When Ga₇N₃As₃Bi [R3m, No. 160] is calculated with MACE-MPA-0 (machine-learned potential), the V/N is 19.7 Å^3/atom.

We ran GGA-PBEsol on NaHZr₂O₅ [Cm, No. 8] and found that its electron effective mass m* is 1.40 mₑ.

We ran GGA-PBEsol on LiSbOSe [R3m, No. 160] and found that its unit-cell parameter a is 3.654 Å, its unit-cell edge length c is 17.56 Å, its mass per unit volume is 5.490 g cm⁻³ and its mean nearest-neighbor separation is 2.470 Å.

We ran EAM (force field) on Heusler ZrCu₂Al (remark: without LO-TO splitting) and found that its highest optical phonon frequency at Γ is 232 cm-1.

When WMo₃S₆Se₂ [Pm, No. 6] (+1% strain along [010], no Poisson relaxation) is calculated with GLLB-SC, the electron effective mass m* is 0.67 mₑ.

We ran AM05 on B2 W₀.₅Mo₀.₅ (remark: doubtful: it includes the strain energy of another functional's geometry) and found that its ΔE relative to P21/m is -11.78 meV per atom.

When Ti₅HfCN₅ [Cm, No. 8] (+1% strain along [100], no Poisson relaxation) is calculated with PET-MAD-S 1.6 (machine-learned potential), the total energy per atom referenced to zero strain is 1.492 meV per atom and the applied uniaxial stress (σ > 0 for tension) is 4.671 GPa.

When a nanosheet of CuSnO₂ (biaxially strained in plane by +1.6%) is calculated with GGA-PBE, the density of states within about 0.2 eV of the Fermi energy is 0.266 states/eV per atom.